Simulation summary

[PET-OMat-S (machine-learned potential)] NiPtGe (space group F4̄3m): compression modulus = 156 GPa
[DFT-PBEsol] Hf₂CO (space group P4/mmm): compression modulus = 248 GPa